DFT results

Calculations on lithium and aluminum co-doped ZnO, rocksalt phase, at 25% and 25% of the cation sites, respectively (σ = 0, single SQS configuration, Zn₂₄Li₁₂Al₁₂O₄₈) with DFT (LDA) (remark: not checked against measurements) yield a cell length a of 4.106 Å.

Calculations on Rh incorporated on the Nb sublattice (RhNb) in ζ-Nb₂O₅ with DD-RSH-CAM yield a zero-phonon energy for hole capture at a centre of charge -2 of 2.42 eV, a relaxation energy for hole capture in charge state -2 of 1.02 eV, a mean phonon energy E_ph for capture of a hole by the -2 charge state of 70 meV, a lower-bound estimate of the Huang–Rhys parameter S for hole trapping in charge state -2 of 14.6, a classical hole capture barrier from the configuration coordinate diagram (initial charge -2) of 0.48 eV and a peak photon energy emitted if hole capture by the -2 charge state is radiative of 1.40 eV.

Calculations on an In atom (with a share of the trapped electrons; neighbours O at 2.13, 2.20, 2.24, 2.39 and 2.42 Å; nearest metal Zn at 2.60 Å; 3.0 Å from the defect) at interstitial H (charge -1; as a hydroxyl; nearest metals Zn at 2.5 Å, Zn at 2.5 Å, Zn at 2.6 Å, Zn at 2.7 Å and In at 2.9 Å) in a-In-Zn-O (cation ratio In:Zn = 1:5) with DFT (r2SCAN) (remark: such values missed their lab check, which had only other elements; a learned potential made the glass; it may ionize in a larger cell; metals trap two of the electrons, and in HSE06 such forms are almost never as stable as charge +1; includes a lasting rearrangement of the glass) yield a nuclear quadrupole interaction constant C_Q(¹¹⁵In) of -230 MHz and an electric field gradient asymmetry parameter of 0.37.

With RPBE//rev-vdW-DF2, we obtain for SiH₃CH₃* → CH₃* + SiH₃* on CoSi₂(111) with Si termination and a CH₂CHCH₂ precoverage of 6.3 per nm² (supercell area of 1.12 nm²) (remark: not checked against measurements; the surface itself rearranges; the layer rearranges into a higher form than its reference, and a lower one may exist; the search may have missed a lower arrangement of the layer) a surface reaction energy ΔE, each adsorbate in its own cell of 1.31 eV.

Calculations on [VOF(OH)₃]²⁻ in aqueous solution (doublet, square-pyramidal) with B3LYP-D4/C-PCM with 12 explicit outer waters yield an average V–F bond length of 1.941 Å, a mean V=O distance of 1.655 Å, an average V–OH bond length of 1.929 Å, a number of hydrogen bonds accepted from the solute by outer-shell water molecules of 3 and a count of accepted hydrogen bonds from outer-sphere water of 8.

Calculations on Au incorporated on the Zr sublattice (AuZr) in baddeleyite (O₂Zr) (total magnetization (μB): 1 for q = +2, 0 for q = +1, metastable minimum for q = +1) with HISS (remark: such values missed their lab check) yield a photoluminescence linewidth at 0 K for recombination of a conduction-band electron with the defect in charge state +2 of 0.59 eV.

Calculations on the reaction N2O* → N2* + O* on Mo(110) precovered with 4.5 N(CH3)2 per nm² (1.12 nm² cell) with harmonic transition-state theory on r2SCAN+rVV10//rev-vdW-DF2 (remark: the same calculation in rev-vdW-DF2 missed its lab check on clean surfaces' barriers; the barrier may be far too high, as the path may not begin at the reactant's lowest pose; the barrier may be far too high, as the top wasn't joined to the reactant; any barrier to entering the layer is left out; no saddle, as the path falls straight to the products) yield a log10(s_r) at 300 °C, with s_r the reactive sticking coefficient without blocking by the layer of 0.0.

Calculations on a Zn atom (bonded to 4 O; 3.46 Å from the defect) at interstitial H (charge -1; as H on metal; nearest metals Zn at 1.6 Å, Zn at 1.8 Å, Zn at 3.0 Å, Zn at 3.0 Å and Zn at 3.2 Å) in amorphous Ga-Zn oxide (Ga:Zn = 1:5) with LAK on r2SCAN geometries (remark: such values missed their lab check; a learned potential made the glass; usually not the lowest form at this charge) yield a ⁶⁷Zn NMR quadrupolar coupling parameter C_Q of 22.7 MHz.

With r2SCAN+rVV10, we obtain for the reaction La* + 3 HCl(g) + pyridine(g) → La vacancy holding 3 H + LaCl3(py)(g) (py = pyridine) at a top La atom (originally bonded to 6 O) on bare hexagonal La2O3(0001) (1.20 nm² cell) (remark: not checked against measurements) a net reaction energy per atom removed of -2.39 eV.

Calculations on NH₃-promoted Si–N hydrolysis of the silicon nitride model cluster Si(NHSiH₃)(NH₂)₂-NHSiH₃ in water (1 M etchant, 3 more waters treated explicitly, associative channel) with r2SCAN-D4/SMD//B3LYP-D4 (remark: this method missed its lab check; ωB97M-V's Si-N barriers are far below those from measured etch rates) yield an activation free energy at 25 °C (largest rise from the reactants or any earlier minimum) of 54.7 kJ mol⁻¹ and a decadic logarithm of the Eyring–Polanyi rate per bond in s⁻¹ at 25 °C with etchant at 1 mol dm⁻³ of 3.2.

Calculations on a Zn atom (bonded to 5 O; 2.50 Å from the defect) at an O vacancy holding two H (charge +2; as one H on metal and a hydroxyl; the missing O was bonded to 2 Ga and 2 Zn; nearest metals Zn at 1.5 Å, Ga at 1.9 Å, Zn at 2.2 Å, Ga at 2.3 Å and Ga at 3.3 Å) in amorphous oxide with a metal composition of In:Ga:Zn = 1:3:2 with HSE06 on r2SCAN geometries (remark: such values missed their lab check; a learned potential made the glass) yield a ⁶⁷Zn NMR quadrupolar coupling parameter C_Q of -15.3 MHz.

Calculations on the Hf–Ca complex (HfGa–CaGa) in β-Ga₂O₃ (energetically preferred configuration in each charge state) with hybrid DFT (HSE06) (remark: not checked against measurements) yield an Ω_rel for q = +1 with E_F at the valence-band maximum of 21.4 Å3 and a relaxation volume ΔV_rel of the +1 charge state, Fermi energy at the conduction band edge of 28.8 Å3.

With transition-state theory on PBEsol with r2SCAN+rVV10's prefactor, we obtain for one Au adatom at the A step of Zn(0001), the step with a square microfacet (remark: the same calculation in r2SCAN+rVV10 missed its lab check on barriers; only a scale, as the barrier is under 3 kT) a terrace site-to-site jump frequency per path at 25 °C of 8.4e+10 s⁻¹, a terrace site-to-site jump frequency per path at 100 °C of 1.5e+11 s⁻¹, a terrace site-to-site jump frequency per path at 250 °C of 2.7e+11 s⁻¹ and a terrace site-to-site jump frequency per path at 400 °C of 3.8e+11 s⁻¹.

Calculations on Ge-substituted AlN (P63mc, Al-site dopant fraction 2.78%, dopant concentration 1.3×10²¹ cm⁻³) (periodically repeated neutral dopants, lattice constants fixed at the undoped r2SCAN values, no SOC) with DFT (r2SCAN) (remark: not checked against measurements) yield a mean energy of the majority-spin Ge p level in the conduction band (above the valence band edge) of 5.73 eV, a bottom of the majority-spin Ge p level in the conduction band (above the valence band edge) of 5.48 eV, a top of the majority-spin Ge p level in the conduction band (above the valence band edge) of 6.14 eV, a filling of the majority-spin Ge p level in the conduction band of 0.0 % and a share on Ge of the majority-spin Ge p level in the conduction band of 28 %.

Calculations on the gas-phase dissociative ionization e⁻ + Hf(NHMe)(NMe2)3 → Hf(NMe2)3⁺ + NHMe + 2 e⁻ with r2SCAN-D4//ωB97X-D3(BJ) (remark: not checked against measurements) yield a thermochemical threshold at 0 K of 9.30 eV.

With DFT (r2SCAN), we obtain for a near-interface V_O at the 4H-SiC(11̄00)/SiO₂ interface (site in the amorphous SiO₂ film, 2.0 Å off interface 1, CN = 2 (Si)) (remark: one site in one model; shallow levels aren't counted; a nearby site is lower; a lower state of another sort isn't counted) a charge state stable throughout the bandgap of 4H-SiC of 0.00 e.